Computed values

* monoclinic BaBiO(AsO₄) in C2/m, #12: r²SCAN (remark: elastically unstable) calculated density 6.54 g/cc
* LaAgZn3 in Cmcm: r²SCAN cell volume per atom 20.2 Å^3/atom
* cubic Ru-Ir-Zn-Ga compound RuIrZnGa in F-43m, #216: r²SCAN wavelength of the reflectance dip 600 nm, dip reflectance 32 %
* hexagonal Ti₄AuSiN₂ in P-6m2, #187: r²SCAN imaginary part of the interband dielectric function at 0.5 eV 55, imaginary part of the interband dielectric function at 0.75 eV 56, imaginary part of the interband dielectric function at 1 eV 56, imaginary part of the interband dielectric function at 1.25 eV 40, imaginary part of the interband dielectric function at 1.5 eV 30, imaginary part of the interband dielectric function at 2 eV 18
* Zr6IrIn2 in P-62m: r²SCAN total spin mag. moment incl. SO coupling 0.99 μB per formula unit
* orthorhombic Co-Ir compound CoIr₃ in Pmmn, #59: r²SCAN Co-site μ_spin magnitude (incl. SOC) 2.07 μ_B, Ir-site μ_spin magnitude (incl. SOC) 0.33 μ_B, total spin mag. moment incl. SO coupling 2.92 μB per formula unit
* monoclinic calcium cobalt nitride Ca₅Co₂N₆ in C2/c, #15: r²SCAN average QTAIM atomic volume of Ca 12.9 Å^3, average QTAIM atomic volume of Co 9.6 Å^3, average QTAIM atomic volume of N 17.2 Å^3
* orthorhombic Sc-Ru-Zn compound Sc₆RuZn₅ in Cmmm, #65: r²SCAN optical absorption per unit volume of a small spherical particle in water between 400 and 700 nm 16 μm²/μm³, optical absorption per unit volume of a small spherical particle in water between 700 and 1350 nm 8.3 μm²/μm³
* hexagonal Pr-Ag-Sn compound PrAgSn in P6₃mc, #186: HSE06 (remark: 4f levels left out) theoretical E_gap 0.00 eV
* cubic tantalum gallium nitride Ta₃Ga₂N in P4₁32, #213: r²SCAN (remark: metallic, and in good metals electrons carry most of the heat) B/G ratio 2.02, compressional wave velocity 5.28 km s⁻¹, speed of sound (transverse waves) 2.88 km s⁻¹, Debye velocity 3.21 km s⁻¹, characteristic Debye temperature Θ 395 K, κ_min 1.0 W/(m K)
* CaPd2B in P6222: r²SCAN imaginary part of the interband dielectric function at 0.5 eV 71, imaginary part of the interband dielectric function at 0.75 eV 29, imaginary part of the interband dielectric function at 1 eV 29, imaginary part of the interband dielectric function at 1.25 eV 31, imaginary part of the interband dielectric function at 1.5 eV 21, imaginary part of the interband dielectric function at 2 eV 15
* FeV2O6 in P21/c: r²SCAN+U total magnetic moment per atom 0.00 μB/atom
* tetragonal La-Y-Bi compound La₄YBi₅ in I4/m, #87: r²SCAN+rVV10 density of states at the Fermi level with spin-orbit coupling 0.17 per eV per atom
* ZnCoTe3O8 in C2: r²SCAN+U modulus of the cobalt nuclear quadrupole coupling e²Qq/h 70.9 MHz, highest-frequency Co NQR line 14.6 MHz
* Ba3Cu2Sc2O5S2 in I4/mmm: r²SCAN valence-band separation E_v1 − E_v2 0.00 eV
* SrCaY2Te4 in P2/m: r²SCAN+rVV10 shortest Y–Te distance 3.08 Å, shortest Ca–Te distance 3.17 Å, shortest Sr–Te distance 3.22 Å